Calculated properties

We ran HSE06 on the vacancy-aluminum pair (V(Zn)–Al(Zn)) in ZnO (most favourable atomic arrangement for each defect charge) (remark: not checked against measurements) and found that its lowest principal value of the force dipole tensor at defect charge q = +1, Fermi level at the top of the valence band (positive when it dilates the crystal) is 0.6 eV, its P2 (principal elastic dipole components ordered P1 ≤ P2 ≤ P3, positive = expansive), q = +1, EF = E_VBM is 1.9 eV and its most positive principal value of the elastic dipole tensor for charge state +1, Fermi level pinned at the VBM (positive for an expansive defect) is 2.8 eV.
When the vacancy-boron pair (V(O)–B(Si)) in hafnon (HfSiO4) (most favourable atomic arrangement for each defect charge) is calculated with r2SCAN (remark: the supercell may bias an open shell's anisotropy; not checked against measurements), the algebraically smallest eigenvalue of Pij, the elastic dipole tensor, in the 0 charge state (positive if the crystal expands) is -12.2 eV, the P2 (q = 0), elastic dipole tensor eigenvalue with P1 ≤ P2 ≤ P3 (positive for expansion) is -7.8 eV and the largest principal value of the elastic dipole tensor in charge state 0 (positive for lattice expansion) is -3.6 eV.
We ran HSEsol on Hf on In's site next to Zn on Ga's site in InGaZnO4 [P2/m] (with its cations ordered, in its lowest form at each charge) (remark: the supercell may bias an open shell's anisotropy; not checked against measurements) and found that its lowest principal value of the force dipole tensor at defect charge q = +1, Fermi level at the top of the valence band (positive when it dilates the crystal) is 0.8 eV, its P2 (principal elastic dipole components ordered P1 ≤ P2 ≤ P3, positive = expansive), q = +1, EF = E_VBM is 2.7 eV and its most positive principal value of the elastic dipole tensor for charge state +1, Fermi level pinned at the VBM (positive for an expansive defect) is 7.5 eV.
We ran r2SCAN on B on Si's site next to a vacancy of Si in diamond cubic Si [Fd-3m] (in the lowest form on its migration path) (remark: a rival form or path lies close; this method missed its lab check) and found that its algebraically smallest eigenvalue of Pij, the elastic dipole tensor, in the 0 charge state (positive if the crystal expands) is -23.9 eV, its P2 (q = 0), elastic dipole tensor eigenvalue with P1 ≤ P2 ≤ P3 (positive for expansion) is -9.8 eV and its largest principal value of the elastic dipole tensor in charge state 0 (positive for lattice expansion) is -5.1 eV.
When substitutional germanium on the titanium site (Ge(Ti)) in C54-TiSi2 is calculated with PBEsol (remark: not checked against measurements), the lowest eigenvalue of the elastic dipole tensor (positive for lattice expansion) is 0.1 eV, the intermediate eigenvalue of the elastic dipole tensor (positive for lattice expansion) is 3.2 eV and the largest principal value of the elastic dipole tensor (positive for lattice expansion) is 13.4 eV.
We ran r2SCAN on substitutional fluorine on the oxygen site (F(O)) in baddeleyite (ZrO2) (most favourable atomic arrangement for each defect charge) (remark: not checked against measurements) and found that its lowest principal value of the force dipole tensor at defect charge q = +1, Fermi level at the top of the valence band (positive when it dilates the crystal) is -3.2 eV, its P2 (principal elastic dipole components ordered P1 ≤ P2 ≤ P3, positive = expansive), q = +1, EF = E_VBM is 1.2 eV and its most positive principal value of the elastic dipole tensor for charge state +1, Fermi level pinned at the VBM (positive for an expansive defect) is 2.8 eV.
We ran DD-r²SCAN on P on N's site next to P on N's site in wurtzite GaN [P63mc] (in its lowest form at each charge) (remark: not checked against measurements) and found that its lowest principal value of the force dipole tensor at defect charge q = +2, Fermi level at the top of the valence band (positive when it dilates the crystal) is 18.3 eV, its P2 (principal elastic dipole components ordered P1 ≤ P2 ≤ P3, positive = expansive), q = +2, EF = E_VBM is 41.0 eV and its most positive principal value of the elastic dipole tensor for charge state +2, Fermi level pinned at the VBM (positive for an expansive defect) is 44.9 eV.
When interstitial phosphorus (P(i)) in α-quartz SiO2 [#154] (at the global minimum of its migration energy profile) is calculated with HSE06 (remark: a rival form or path lies close; not checked against measurements), the lowest principal value of the force dipole tensor at defect charge q = -1, Fermi level at the top of the valence band (positive when it dilates the crystal) is -0.2 eV, the P2 (principal elastic dipole components ordered P1 ≤ P2 ≤ P3, positive = expansive), q = -1, EF = E_VBM is 10.6 eV and the most positive principal value of the elastic dipole tensor for charge state -1, Fermi level pinned at the VBM (positive for an expansive defect) is 13.8 eV.
We ran r2SCAN on substitutional silicon on the phosphorus site (Si(P)) in InP (most favourable atomic arrangement for each defect charge) and found that its algebraically smallest eigenvalue of Pij, the elastic dipole tensor, in the 0 charge state (positive if the crystal expands) is -1.7 eV, its P2 (q = 0), elastic dipole tensor eigenvalue with P1 ≤ P2 ≤ P3 (positive for expansion) is 3.7 eV and its largest principal value of the elastic dipole tensor in charge state 0 (positive for lattice expansion) is 3.7 eV.
When the hydrogen-fluorine pair (H(i)–F(i)) in monoclinic HfO2 (most favourable atomic arrangement for each defect charge) is calculated with DD-r²SCAN (remark: not checked against measurements), the algebraically smallest eigenvalue of Pij, the elastic dipole tensor, in the 0 charge state (positive if the crystal expands) is 0.3 eV, the P2 (q = 0), elastic dipole tensor eigenvalue with P1 ≤ P2 ≤ P3 (positive for expansion) is 7.6 eV and the largest principal value of the elastic dipole tensor in charge state 0 (positive for lattice expansion) is 10.6 eV.
We ran RPBE on interstitial hydrogen (H(i)) in fluorite-type CoSi2 (at the global minimum of its migration energy profile) (remark: not checked against measurements) and found that its lowest eigenvalue of the elastic dipole tensor (positive for lattice expansion) is 0.2 eV, its intermediate eigenvalue of the elastic dipole tensor (positive for lattice expansion) is 4.0 eV and its largest principal value of the elastic dipole tensor (positive for lattice expansion) is 4.0 eV.
When interstitial hydrogen (H(i)) in cubic CaF2 [#225] (at the global minimum of its migration energy profile) is calculated with HSE06 (remark: not checked against measurements), the lowest principal value of the force dipole tensor at defect charge q = +1, Fermi level at the top of the valence band (positive when it dilates the crystal) is 1.2 eV, the P2 (principal elastic dipole components ordered P1 ≤ P2 ≤ P3, positive = expansive), q = +1, EF = E_VBM is 2.1 eV and the most positive principal value of the elastic dipole tensor for charge state +1, Fermi level pinned at the VBM (positive for an expansive defect) is 7.5 eV.